r²SCAN on r²SCAN+rVV10 geometries gives a C atom (bonded to 3 H and In; one of 3 alike) of intact adsorbed InMe3 on AlN(101̄0) with one OH adsorbed at each top-layer Al site and one H at each top-layer N site (coverage 1.08 per nm²) (remark: the surface is metastable, as it has a lower form) a Bader effective charge of carbon in the ground state of -0.39 e, an atoms-in-molecules (AIM) charge on C with the core vacancy present and its charge counted of -1.19 e, a core-hole-induced increase in the adsorbate's Bader electron count (overestimates CT) of 0.07 and a spread of initial-state C 1s binding-energy shifts over like sites (maximum minus minimum) of 0.31 eV.
r²SCAN ΔSCF on r²SCAN+rVV10 geometries predicts that an N atom (in H3N2; bonded to 2 H and N, and to W of the surface) of the adsorbed product of the step N2H4 → NHNH2* + H* (N2H4 dissociates at a bond to H) on p(2×1)-O/W(110) (0.5 ML, threefold hollow) (coverage 0.88 per nm²) (remark: not checked against measurements; the product may have lower forms) has an E_B(N 1s) + Φ(adsorbate-free surface) − E_B(N 1s, N bonded to 2 H and N in N₂H₄ gas) of -0.08 eV, an initial-state part of the N 1s XPS chemical shift relative to nitrogen with 2 H and one N as bonded neighbors in N₂H₄ vapor (work function of the surface before adsorption added) of 3.37 eV and a final-state part of ΔBE(N 1s) vs. N bonded to 2 H and N in N₂H₄(g) (work function Φ of the adsorbate-free surface added) of -3.45 eV.
PBEsol predicts that the P21/c monoclinic phase of Hf₀.₅Zr₀.₅O₂ with Y dopants on 6.25% of cation sites and W co-dopants on 3.12% (stress-free, one quasi-random Zr15Hf14Y2WO64 cell) (remark: not checked against measurements) has a ⟨ε_∞⟩ of 5.17.
PBEsol on HSE06 geometries gives Nb on Hf's site next to interstitial N in monoclinic HfO2 (P21/c) (charge +1, spin 1/2, about C1 symmetry, nucleus: N with 1 O at 1.33 Å, 1 Nb at 2.09 Å and 2 Hf at 2.21 to 2.46 Å, part of the defect and with the most spin) (remark: this charge is never the stable one; the sign means little, as η is near 1) a quadrupolar coupling constant C_Q for nitrogen-14 of -4.00 MHz.
rev-vdW-DF2 predicts that interstitial hydrogen just below the silicon-terminated (011) surface of PtSi (axes b < a < c, the most weakly bound atom of an adsorbed layer of 10.1 H atoms/nm² (8 per cell), with the others left on the surface, most stable site 2.37 to 4.73 Å deep) (remark: this method missed its lab check on pure metals; reference state: metastable, as a structure with two adatoms bonded lies lower) has a ΔE vs. H(ads) of 1.28 eV.
rev-vdW-DF2 predicts that bromine adatom on Al-terminated Al₃Ta(110) bearing 6.5 preadsorbed Al atoms per square nanometre (1.4 nm² cell) (remark: this method missed its lab check on clean surfaces) has an energy of adsorption (negative = exothermic) of -3.34 eV and a shift in adsorption energy vs. the clean surface (positive if weaker) of 0.08 eV.
r2SCAN gives Nb grain-boundary diffusion in the Σ = 11 (113)[11̄0] symmetric tilt GB of FCC Rh (remark: this method missed its lab check) an energy of substitutional Nb relative to the lowest-energy Nb configuration there of 0.00 eV and an energy difference between the substitutional Nb–vacancy pair on Rh sites and the most stable state of Nb there of 1.36 eV.
HSE06-D3(BJ)//r²SCAN+rVV10 predicts that the reaction Sn-O-H* + SiMe3(NMe2) → Sn-O-SiMe3* + HNMe2 (next cycle's ligand exchange; following O-H* + SnCl4 → O-SnCl3* + HCl and then O-SnCl3* + H2O → O-SnCl2(OH)* + HCl and then O-SnCl2(OH)* + H2O → O-SnCl(OH)2* + HCl and then O-SnCl(OH)2* + H2O → O-Sn(OH)3* + HCl; the grafted Sn is bonded to one O and one OH of the surface) on (101) surface of α-cristobalite SiO₂ with 4.9 Q³ silanols per nm² (1.63 nm² cell) (remark: not checked against measurements; includes a rearrangement of the surface; other bonds change too; the reference surface relaxed to a lower form; the starting fragment isn't quite the equation's) has an adsorption energy prior to reaction (negative values indicate binding) of -0.48 eV.
r²SCAN+rVV10 gives a single Mn adatom on Pt(111) a closest Pt separation at the energetically most favourable adsorption site of 2.51 Å, an adsorption height at the most stable site, measured from the clean surface's topmost atom of 1.92 Å, a QTAIM (Bader) charge at the minimum-energy site of 0.94 e and an abs(m_s) of the adatom from Hirshfeld partitioning, lowest-energy adsorption site of 4.59 Bohr magnetons.
r2SCAN predicts that an In atom (bonded to 5 O; 3.84 Å from the defect) at an O vacancy holding one H (charge -1; as H on metal; the missing O was bonded to 2 In and 2 Zn; nearest metals Zn at 1.9 Å, In at 1.9 Å, Zn at 2.1 Å, In at 2.4 Å and Zn at 2.7 Å) in amorphous In-Zn-O with In:Zn = 1:3 (remark: not checked against measurements; a learned potential made the glass; it may ionize in a larger cell; metals trap two of the electrons, and in HSE06 such forms are almost never as stable as charge +1; without the cell's charged background, about 0.2 eV higher per unit of positive charge; with the core hole its sign may differ) has an In 1s binding energy shift without final-state effects, relative to the In average in the defect-free film of 0.03 eV and an initial-state ΔBE(In 1s) vs. the same atom without the defect of -0.07 eV.
harmonic transition-state theory on r²SCAN+rVV10//rev-vdW-DF2 gives the CH₃OH* → CH₃O* + H* step on the (0001) facet of Ru precovered with 1.3 DMBD per nm² (1.59 nm² cell, dmbd: 2,3-dimethylbutadiene) (remark: the same calculation in rev-vdW-DF2 missed its lab check on clean surfaces' barriers) a log10 of the rate constant of the forward reaction in s⁻¹ at 200 °C of 8.5, a log10 of the rate constant of the forward reaction in s⁻¹ at 300 °C of 9.2, a log10 of the rate constant of the forward reaction in s⁻¹ at 400 °C of 9.8 and a log10 of the site-normalized backward rate constant in s⁻¹ at unit coverages, 300 °C of 2.7.
r2SCAN predicts that V_As near the interface of coherently strained In₀.₅Al₀.₅As on In₀.₅Ga₀.₅As(001) (3.7 Å into the In0.5Ga0.5As from interface 1, at a site bonded to 2 Ga + 2 In) (remark: one site in one model; the defect moves or rebonds away from this site; not converged with the cell's size; the same calculation in HSE06 missed its lab check) has an effective correlation energy U for defect charge q = -2 of -0.11 eV.
r²SCAN+rVV10 gives the reaction PCl2* → PCl* + Cl* (decomposition of an adsorbed fragment; the group's Cl moves to a surface Si atom that is two bonds from its site, and its P atom bonds to a surface Si atom that is bonded to its site) at the two atoms of one dimer (Si-PCl2 and Si-Cl) on otherwise clean pseudomorphic Si₀.₅Ge₀.₅(001)-2×1 on Si (−2.0% in-plane strain) (2.36 nm² cell) (remark: a state with two lone dangling bonds may have a lower, spin-polarized form; its electronic state is in doubt; one random arrangement of the alloy; other bonds change too) a ZPE contribution to the reaction energy ΔE of 0.01 eV.
r²SCAN+rVV10 gives one Sr atom on free-standing monolayer 1H-WS2 with two neighbouring S vacancies in the upper face (remark: not checked against measurements) a penetration barrier from above, relative to the landing site of 9.01 eV and a crossing barrier from the lower face to the upper face, with the landed adatom as initial state of 9.27 eV.
r²SCAN on r²SCAN+rVV10 geometries gives the reaction Si-O + HBr → Si-Br + H-O of one molecule with one Si-O bond in amorphous SiO₂ containing one OH for every six silicon atoms (simulated as Si₃₆O₇₅H₆) (at one 1.63 Å bond picked for a low transition state, with the attacked Si bonded to 4 O, and the leaving O to 2 Si at an angle of 136° to the bond) (remark: barely checked against measurements; the glass is a bond-switching model; probably about 0.2 eV too low, to judge by coupled cluster on molecules) a transition-state energy relative to the gas-phase molecule and pristine glass of 0.99 eV and a reaction barrier measured from the molecule's most stable state beside the bond of 0.92 eV.
PBEsol + non-self-consistent spin-orbit coupling on rescaled r²SCAN geometries gives a free-standing 2.96 nm thick (101) film of Pt2Si (I4/mmm) (27 atomic layers, both faces Pt-terminated and cut 0.82 Å above the next Si layer, 300 K, current along [1-1-1]) (remark: not checked against measurements) a ballistic conductance per unit width for a Fermi level shift of -0.2 eV of 17.1 G₀/nm, a ballistic conductance per unit width for a Fermi level shift of -0.1 eV of 16.8 G₀/nm, a ballistic conductance per unit width for a Fermi level shift of +0.1 eV of 17.3 G₀/nm and a ballistic conductance per unit width for a Fermi level shift of +0.2 eV of 17.9 G₀/nm.
PBEsol predicts that polar orthorhombic (Pca21) HfO2 with Ti on 6.25% of the cation sites ((001) film at +2% biaxial strain, one quasi-random Hf30Ti2O64 cell, uniform polarization reversal through the tetragonal structure) (remark: not checked against measurements; the tetragonal structure is no minimum here, so the path may pass by others) has an energy of the switched state relative to the initial state, with the dopant sites unchanged of 2.4 meV per formula unit and a spontaneous polarization P_s (half the switched charge along c) of 44.6 μC/cm².
PBE0-D3(BJ)//ωB97X-D3(BJ) gives the gas-phase reaction Nb(NH₂)F₄ + NH₃ → Nb(NH₂)₂F₃ + HF (remark: the same calculation in ωB97M-V missed its lab check on activation energies; the saddle lies below the separated products) an enthalpy of activation at 298 K (singlet pathway, from separated reactants) of 49.6 kJ mol⁻¹.
r²SCAN on HSE06 geometries predicts that the Mg_Hf–F_O pair in HfZrO₄ (No. 7) (polar orthorhombic phase, Hf and Zr in alternate (001) planes, charge 0, spin 1/2, on the O site with 1 Hf and 2 Zr at a mean 2.11 Å, about C1 symmetry, nucleus: O with 1 Mg at 2.10 Å, 1 Hf at 2.26 Å and 1 Zr at 2.27 Å, with the most spin) (remark: this charge is never the stable one) has a nuclear quadrupole coupling constant of ¹⁷O of -13.0 MHz and a net spin within the atom's Voronoi cell of 0.768 electrons.
r²SCAN+rVV10 predicts that the ligand transfer Cl* + HI → I* + HCl, which hands I to a top Mg atom (originally bonded to 5 Cl) on MgCl₂(101̄4) (1.56 nm² cell) has a zero-point vibrational energy correction to the adsorption energy before reaction of 0.03 eV and a difference in zero-point vibrational energy between the separated products and the separated reactants of 0.02 eV.
TASK on r²SCAN geometries gives ZnSe (F-43m) with Cl on 1.56% of the Se sites (3.4×10²⁰ cm⁻³) (periodic array of neutral dopants, at the undoped r2SCAN lattice, no spin-orbit coupling) (remark: not checked against measurements) a band velocity renormalization v/v_undoped at the Fermi surface (corrected for Brillouin-zone folding) of 0.98, a Bloch character of the unfolded band at the Fermi energy of 94 %, a Cl contribution to the band at the Fermi level of 1.5 % and a site-projected band weight at the Fermi surface (replaced atom, before doping) of 0.8 %.
HSE06 predicts that Y on Al's site next to a vacancy of O in α-Al2O3 (R-3c) (net spin 1 μB at charge -1 and 0 μB at charge -2) (remark: the spin is unsure; such values missed their lab check) has a FWHM at 0 K of the luminescence from hole capture by a centre of charge -2 of 0.69 eV.
r2SCAN predicts that an O atom (bonded to 4 In at 2.15 to 2.25 Å) in amorphous In-Zn-O with In:Zn = 5:1 (defect-free, quenched sample 6) (remark: such values missed their lab check; a learned potential made the glass) has a C_Q (e²qQ/h) of ¹⁷O of -1.65 MHz and an asymmetry η_Q of the quadrupole coupling tensor of 0.83.
r²SCAN-D4//ωB97X-D3(BJ) gives the reactant complex of the gas-phase insertion HfI4 + SiF2 → Hf(SiF2I)I3 (singlet) (remark: not checked against measurements) an enthalpy relative to the separated reactants at 298 K of -35.6 kJ mol⁻¹.
HSE06 on r²SCAN geometries predicts that a Zn atom (bonded to 4 O; 3.49 Å from the defect) at an O vacancy (charge +2; the missing O was bonded to 2 In and 2 Zn; nearest metals Zn at 2.4 Å, In at 2.5 Å, Zn at 2.7 Å, In at 2.8 Å and Zn at 2.9 Å) in amorphous In-Zn-O with In:Zn = 1:1 (remark: such values missed their lab check; a learned potential made the glass; the sign means little, as η is near 1) has a ⁶⁷Zn quadrupolar coupling constant C_Q of -16.1 MHz.
RPBE gives a vanadium adatom on nickel (100) (remark: functionals disagree on its spin) a ΔE_ex (exchange with a surface atom) of -0.539 eV.
HSE06 gives N on O's site next to Si on Y's site in cubic Y2O3 (Ia-3) (in its lowest form at each charge) (remark: the supercell may bias an open shell's anisotropy; not checked against measurements) a Fermi level above E_V at which the stable charge state changes between +1 and 0, for a hydrostatic volume change of -1.5% of 2.301 eV, a Fermi level above E_V at which the stable charge state changes between +1 and 0, for a hydrostatic volume change of +1.5% of 2.356 eV, a charge transition level ε(+1/0) relative to the VBM at -2% biaxial strain in the (001) plane, most favorable defect orientation of 2.295 eV, a charge transition level ε(+1/0) relative to the VBM at +2% biaxial strain in the (001) plane, most favorable defect orientation of 2.283 eV, a thermodynamic transition level (+1/0) relative to the valence band maximum, uniaxial stress along [110] giving -1% strain, energetically preferred orientation of 2.331 eV and a thermodynamic transition level (+1/0) relative to the valence band maximum, uniaxial stress along [110] giving +1% strain, energetically preferred orientation of 2.323 eV.
binary-encounter-Bethe (BEB) theory on Hartree-Fock orbitals with an ωB97M-V threshold gives gaseous AlO(OH) (name: hydroxooxoaluminium) (remark: this method missed its lab check) a maximum total electron ionization cross section σ_max of 6.43 Å².
r2SCAN gives O on As's site at the As core of the Frank partial of vacancy type in GaAs (F-43m) (Burgers vector 1/3⟨111⟩, line along ⟨110⟩, fault plane (111), lowest core structure found, one defect per 16.0 Å of line) (remark: this method missed its lab check in Si; the clean core has a lower form, which was corrected for) a binding energy to the dislocation in charge state 0 (positive = attractive) of 1.75 eV.
DD-RSH-CAM predicts that the Be_Te defect in alpha-TeO₂ (remark: this charge state isn't settled) has a d_NN(Be–O) at q = +2 of 1.53 Å, a Be displacement from the ideal lattice site, charge state +2 of 1.54 Å, a d_NN(Be–O) at q = -2 of 1.50 Å and a Be displacement from the ideal lattice site, charge state -2 of 1.12 Å.
PBEsol on r²SCAN geometries gives In migration by the vacancy mechanism in TiC (Fm-3m) (on C's site, paired with a vacancy of C) (remark: not checked against measurements) a solute–vacancy binding enthalpy at 0 K (positive when the pair is bound) of 0.12 eV.
HSE06 on r²SCAN+rVV10 geometries gives Se-for-anion substituted Pca21 Hf₀.₅Zr₀.₅O₂, 6.25% of the anion sites (stress-free, one quasi-random Hf16Zr16O60Se4 cell, lowest unconstrained path found for polarization reversal in 32 formula units) a calculated bandgap energy (at the transition state) of 2.93 eV.